La2Fe2O3S2 (space group I4/mmm), (100) surface, 3.9 Å film by DFT (r2SCAN) → largest atomic spin magnetic moment 3.397 Bohr magnetons
InRh5Sc4 (space group P4/mmm) by HISS → calculated band gap 0.00 eV